compound	symmetry	case	method	remark	result
Sn4GeS4Se6	Cm	sheet, 2 layers	r2SCAN+D3(BJ)-ATM	-	electron band mass 0.37 m₀
Ta3NbV	C2/m	-	WC	doubtful: it includes the strain energy of another functional's geometry	formation energy from the elements 0.04 eV/atom